Calculated properties

cyclo[CCHCHCHCHCH]* + O* → cyclo[CCCHCHCHCH]* + OH* on Mo(110) was studied in optB88-vdW//rev-vdW-DF2 (remark: the same calculation in rev-vdW-DF2 missed its lab check), where its activation energy relative to the separately adsorbed reactants equals 1.64 eV. cyclo[CH(O)CHCHCHCH]* + O* → cyclo[CCHCH(O)CHCH]* + OH* on Ru(10-11) was studied in optB88-vdW//rev-vdW-DF2 (remark: the same calculation in rev-vdW-DF2 missed its lab check), where its activation energy relative to the separately adsorbed reactants equals 1.67 eV. Within rev-vdW-DF2, the reaction Rh(Cp)* + H* → Rh* + CpH* on Rh(211) (remark: this method missed its lab check; only an estimate, as no saddle converged) is found to have an activation energy relative to the separately adsorbed reactants of 0.86 eV.